DFT results

When gunningite (ZnSO4·H2O) is calculated with DFT-PBE, the net spin moment is 0.00 μB per atom.